Simulation summary

Within HSE06 ΔSCF on r²SCAN+rVV10 geometries, an Al atom (in C2H6Al; bonded to 2 C, and to 2 O of the surface) of the adsorbed product of the step O-H* + AlMe3 → O-AlMe2* + CH4 on a-Ta2O5 with OH coverage of 4.7 nm⁻² (coverage 0.79 × 10¹⁴ cm⁻²) (remark: not checked against measurements; one small patch, and a learned potential made the glass; the surface is metastable, as it has a lower form; the product may have lower forms) is found to have an Al 2p3/2 XPS binding energy relative to that of Al with 3 C neighbours in trimethylaluminium vapour of -2.16 eV. Within r²SCAN on HSE06 geometries, Sn on Si's site next to interstitial F in alpha-quartz SiO2 (P3221) (charge 0, spin 1/2, about C1 symmetry, nucleus: F with 1 Sn at 2.02 Å and 1 O at 2.06 Å, part of the defect, 2.06 Å from the atom with the most spin) (remark: HSE06, which gave the structure, may spread the hole too far) is found to have a N↑ − N↓ in the atom's Voronoi cell of 0.272 electrons.